Computed values

At the transition-state theory on PBEsol level, a single Rh atom adsorbed at an A-type, square-microfaceted step of Pt(111) (remark: the same calculation in r2SCAN+rVV10 missed its lab check on barriers; functionals disagree on its spin; the prefactor is assumed, and may be tenfold off) shows a rate per path of descending the step by exchange (25 °C) of 6.2e+08 s⁻¹, a rate per path of descending the step by exchange (100 °C) of 3.3e+09 s⁻¹, a rate per path of descending the step by exchange (250 °C) of 2.2e+10 s⁻¹ and a rate per path of descending the step by exchange (400 °C) of 6.3e+10 s⁻¹. According to transition-state theory on r²SCAN+rVV10 with PBEsol's prefactor, an isolated Hf adatom at the B-type step (triangular microfacet) on Pd(111) (remark: this method missed its lab check on barriers; the adatom is metastable, as it's lower once it enters or rearranges the surface; the slab's magnetism may be an artefact; the prefactor is assumed, and may be tenfold off; only a scale, as the barrier is under 3 kT) has a rate per path of descending the step by exchange (250 °C) of 2.2e+11 s⁻¹ and a rate per path of descending the step by exchange (400 °C) of 3.7e+11 s⁻¹. At the transition-state theory on PBEsol with r²SCAN+rVV10's prefactor level, a single Ag adatom at an A step (with a square microfacet) of Cu(111) (remark: the same calculation in r2SCAN+rVV10 missed its lab check on barriers; the prefactor is assumed, and may be tenfold off) shows a rate per path of descending the step by exchange (25 °C) of 930 s⁻¹, a rate per path of descending the step by exchange (100 °C) of 63000 s⁻¹, a rate per path of descending the step by exchange (250 °C) of 7.7e+06 s⁻¹ and a rate per path of descending the step by exchange (400 °C) of 1.1e+08 s⁻¹. According to transition-state theory on PBEsol, a single Al adatom at a B-type step on Al(111) with 50% Ti in the edge row, at every other site (remark: the same calculation in r2SCAN+rVV10 missed its lab check on barriers; the added element's arrangement is assumed; the prefactor is assumed, and may be tenfold off; only a scale, as the barrier is under 3 kT) has a rate per path of descending the step by exchange (25 °C) of 2.9e+12 s⁻¹, a rate per path of descending the step by exchange (100 °C) of 2.9e+12 s⁻¹, a rate per path of descending the step by exchange (250 °C) of 2.9e+12 s⁻¹ and a rate per path of descending the step by exchange (400 °C) of 2.9e+12 s⁻¹. According to transition-state theory on RPBE with r²SCAN+rVV10's prefactor, a single Rh atom adsorbed at an A-type, square-microfaceted step of Os(0001) (remark: the same calculation in r2SCAN+rVV10 missed its lab check on barriers; the prefactor is assumed, and may be tenfold off) has a rate per path of descending the step by exchange (25 °C) of 1.3e-09 s⁻¹, a rate per path of descending the step by exchange (100 °C) of 2.7e-05 s⁻¹, a rate per path of descending the step by exchange (250 °C) of 2.2 s⁻¹ and a rate per path of descending the step by exchange (400 °C) of 1200 s⁻¹. At the transition-state theory on PBEsol level, an isolated Bi adatom at the B-type step (triangular microfacet) on Ti(0001) (remark: the same calculation in r2SCAN+rVV10 missed its lab check on barriers; the program warned about an electronic state; the prefactor is assumed, and may be tenfold off; only a scale, as the barrier is under 3 kT) shows a rate per path of descending the step by exchange (25 °C) of 4.1e+11 s⁻¹, a rate per path of descending the step by exchange (100 °C) of 4.9e+11 s⁻¹, a rate per path of descending the step by exchange (250 °C) of 6e+11 s⁻¹ and a rate per path of descending the step by exchange (400 °C) of 6.7e+11 s⁻¹. According to transition-state theory on RPBE with PBEsol's prefactor, a single Al atom adsorbed at an A-type, square-microfaceted step of Hf(0001) (remark: the same calculation in r2SCAN+rVV10 missed its lab check on barriers; the program warned about an electronic state; the slab's magnetism may be an artefact; the prefactor is assumed, and may be tenfold off) has a rate per path of descending the step by exchange (25 °C) of 230000 s⁻¹, a rate per path of descending the step by exchange (100 °C) of 7.2e+06 s⁻¹, a rate per path of descending the step by exchange (250 °C) of 3.6e+08 s⁻¹ and a rate per path of descending the step by exchange (400 °C) of 3.1e+09 s⁻¹. At the transition-state theory on PBEsol with r²SCAN+rVV10's prefactor level, a single Ti adatom at a close-packed step of W(110) (remark: the same calculation in r2SCAN+rVV10 missed its lab check on barriers; the prefactor is assumed, and may be tenfold off) shows a rate per path of descending the step by exchange (25 °C) of 3.3e-14 s⁻¹, a rate per path of descending the step by exchange (100 °C) of 5.5e-09 s⁻¹, a rate per path of descending the step by exchange (250 °C) of 0.0049 s⁻¹ and a rate per path of descending the step by exchange (400 °C) of 9.8 s⁻¹.